Simulation summary

| compound | space group | system | theory | theoretical bandgap energy [eV] |
|---|---|---|---|---|
| ScAgS2 | P-3m1 | in the unit cell of ScAgSe2 | DFT-HSE06 | 2.43 |